DFT results

With LDA, we obtain for C1 Ga1 Ti3 (110) (space group C2/m) (11.8 Å film) (remark: doubtful: it includes the strain energy of another functional's geometry) a surface energy of 2.76 J/m2.
With HSE06, we obtain for the (010) surface of Rh5Cu (space group C2/m) (3.8 Å film) (remark: doubtful: it includes the strain energy of another functional's geometry) a surface energy of 2.35 J/m2.
With HSE06, we obtain for Pt1 V8 (101) (space group I4/mmm) (11.4 Å film) (remark: doubtful: it includes the strain energy of another functional's geometry) a surface energy of 2.81 J/m2.
Calculations on Ag1 Ba1 Mg1 (001) (space group Pnma) (17.9 Å film) with r²SCAN yield a surface energy of 0.56 J/m2.
With r²SCAN, we obtain for C4 Zr5 (10-11) (space group R-3m) (5.7 Å film) a surface energy of 3.16 J/m2.
Calculations on Ga1 In1 S2 Se1 (010) (space group Cm) (3.8 Å film) with PET-OMat-S+D3(BJ) (machine-learned potential) yield a surface energy of 0.44 J/m2.
Calculations on the (010) surface of Sc6SeS5 (space group C2/m) (11.0 Å film) with SG4 (remark: doubtful: it includes the strain energy of another functional's geometry) yield a surface energy of 1.17 J/m2.
With HISS, we obtain for Am1 I2 (001) (space group P21/c) (11.4 Å film) (remark: doubtful: it includes the strain energy of another functional's geometry) a surface energy of 0.29 J/m2.
Calculations on In1 Ti3 (100) (space group I4/mmm) (4.0 Å film) with r²SCAN yield a surface energy of 1.71 J/m2.
Calculations on the (110) surface of ScTiAg4 (space group P4/mmm) (9.7 Å film) with SevenNet-l3i5 (machine-learned potential) yield a surface energy of 0.87 J/m2.
With r²SCAN, we obtain for Al1 Ti2 W1 (110) (space group Fm-3m) (4.5 Å film) a surface energy of 2.35 J/m2.
With LDA, we obtain for Ag3 As1 S4 (100) (space group I-42m) (14.1 Å film) (remark: doubtful: it includes the strain energy of another functional's geometry) a surface energy of 0.52 J/m2.